Computed values

According to r2SCAN with half a core hole, a random O atom in a-GaZnO (Ga:Zn = 2:1) (no defects introduced) (remark: such values missed their lab check; a learned potential made the glass) has an O K-edge XAS onset energy averaged over the 18 sites coordinated by 3 Ga (at a cross section of 0.25 Mb, broadened by 1 eV, aligned to the experimental ZnO peak) of 533.11 eV, a ⟨E_onset⟩ of O K-edge XAS over the 7 sites bound to 1 Ga and 2 Zn (σ = 0.25 Mb, 1 eV smearing, energy scale set by the measured ZnO peak) of 532.02 eV, a ⟨E_onset⟩ of O K-edge XAS over the 4 sites bound to 1 Ga and 3 Zn (σ = 0.25 Mb, 1 eV smearing, energy scale set by the measured ZnO peak) of 532.60 eV, a centroid of the O K-edge X-ray absorption spectrum between 528 and 548 eV, broadened by 1 eV, aligned to the experimental peak of ZnO and averaged over 64 sites of 539.22 eV, an O K-edge absorption centroid (528–548 eV, 1 eV broadening, calibrated to the measured ZnO peak, minimum over 64 sites) of 538.75 eV and a highest O K-edge XAS centroid among 64 sites (528–548 eV window, 1 eV broadening, aligned to the experimental peak of ZnO) of 539.73 eV.